At the r2SCAN level, the Zr-Fe-In compound Zr3Fe2In3 (P-62m, no. 189) shows an absorption of a small sphere in water (400 to 700 nm) of 13 μm²/μm³ and an absorption of a small sphere in water (700 to 1350 nm) of 4.7 μm²/μm³. At the r2SCAN level, yttrium nickel silicide (YNiSi3) (Cmmm, no. 65) shows an absorption of a small sphere in water (400 to 700 nm) of 12 μm²/μm³ and an absorption of a small sphere in water (700 to 1350 nm) of 5.4 μm²/μm³. According to r2SCAN, the Pd-Cu-Ag compound Pd4Cu3Ag2 (C2/m, no. 12) has an absorption of a small sphere in water (400 to 700 nm) of 21 μm²/μm³ and an absorption of a small sphere in water (700 to 1350 nm) of 4.8 μm²/μm³. At the r2SCAN level, lanthanum palladium silver antimonide (La2Pd4AgSb3) (P-4m2, no. 115) shows an absorption of a small sphere in water (400 to 700 nm) of 18 μm²/μm³ and an absorption of a small sphere in water (700 to 1350 nm) of 7.9 μm²/μm³. At the r2SCAN level, the Sr-Ag-Al compound SrAg7Al5 (Imm2, no. 44) shows an absorption of a small sphere in water (400 to 700 nm) of 15 μm²/μm³ and an absorption of a small sphere in water (700 to 1350 nm) of 3.7 μm²/μm³. At the r2SCAN level, barium gold germanide (Ba6Au5Ge) (Cmmm, no. 65) shows an absorption of a small sphere in water (400 to 700 nm) of 32 μm²/μm³ and an absorption of a small sphere in water (700 to 1350 nm) of 8.0 μm²/μm³. At the r2SCAN level, zirconium gold gallium nitride (Zr4AuGaN2) (P-6m2, no. 187) shows an absorption of a small sphere in water (400 to 700 nm) of 16 μm²/μm³ and an absorption of a small sphere in water (700 to 1350 nm) of 4.5 μm²/μm³. At the r2SCAN level, Ir8In (I4/mmm) shows an absorption of a small sphere in water (400 to 700 nm) of 9.5 μm²/μm³ and an absorption of a small sphere in water (700 to 1350 nm) of 2.5 μm²/μm³.